Calculated properties

At the ωB97M-V/SMD//B3LYP-D4 with 12 explicit outer waters level, [Ni(C6H4O2)2(H2O)2]²⁻(aq) (octahedral, triplet, ligand bound by 4 phenolic O; ligand, in any protonation state: catecholate) shows a net intrinsic atomic orbital charge of the outer-sphere water molecules of -0.54 e. According to ωB97M-V//r2SCAN+rVV10, methoxo(methyl)bis(methylcyclopentadienyl)hafnium adsorbed on a full inhibitor layer of bis(dimethylamino)dimethylsilane (bound by SiMe2(NMe2)2 + H* → SiC4H12N* + C2H7N; 2.1 per nm²) on amorphous SiO2 with 4.1 OH per nm² (1.45 nm² cell) (remark: not checked against measurements; one patch of a glass that a learned potential made; the slab has a lower form) has an E_ads of the molecule (negative = bound) of -1.06 eV.